Formula	System	Theory	Remark	Electron affinity [eV]
As1 O6 Sb1 U1	sheet	HISS	doubtful	2.69
GeSb2Te4	sheet, -1% uniaxial strain along a shortest lattice vector	DFT-r2SCAN	doubtful	4.61
Cd1 O6 Sn5	sheet	DFT (LDA)	doubtful	3.06
Cd1 O6 Pb5	sheet, constrained to the CdSn5O6 lattice	r²SCAN+rVV10	doubtful	2.50
Hg6 S3 Se2 Te1	sheet	DFT (LDA)	doubtful	5.17
Mo1 S1 Se1	sheet	DFT-r2SCAN	doubtful	4.59
InGaSSe	sheet, +0.75% biaxial strain in its plane	DFT-PBEsol	-	3.70
indium monoselenide	sheet, +1.6% uniaxial strain along the shortest lattice vector	DFT-PBEsol	-	4.43
Ga4 S2 Se1 Te1	sheet, -1.5% uniaxial strain along the shortest lattice vector	DFT-PBEsol	doubtful	3.96
Ge1 S4 Sn1	sheet	DFT-PBEsol	-	5.54
Hf1 S1 Se1	sheet	DFT-r2SCAN	doubtful	4.88
PbFI	sheet, -1% uniaxial strain in its plane, at right angles to a shortest lattice vector	DFT-PBEsol	-	4.23